hydroxylated monoclinic HfO2(001), with 7.6 bridging OH per nm², recoil ejection of OH from the surface, T = 0 K, supercell area 1.06 nm², one trajectory following a 7.952 eV outward normal recoil of the whole OH species, with its O atom 0.51 Å deeper than the topmost atom and 2 O–Hf bonds to the surface by r²SCAN molecular dynamics => kinetic energy of the OH along the normal (at 56.94 fs) 1.64 eV
4H-SiC(0001), with one OH on each top Si atom, recoil ejection of OH from the surface, T = 0 K, supercell area 0.98 nm², one trajectory following a 6.957 eV outward normal recoil of the whole OH species, with its O atom 0.41 Å deeper than the topmost atom and 1 O–Si bond to the surface by r²SCAN molecular dynamics => kinetic energy of the OH along the normal (at 6.34 fs) 5.21 eV, kinetic energy of the OH along the normal (at 13.87 fs) 3.32 eV, kinetic energy of the OH along the normal (at 22.73 fs) 2.12 eV, kinetic energy of the OH along the normal (at 33.23 fs) 1.51 eV, kinetic energy of the OH along the normal (at 46.73 fs) 1.14 eV, kinetic energy of the OH along the normal (at 61.73 fs) 0.97 eV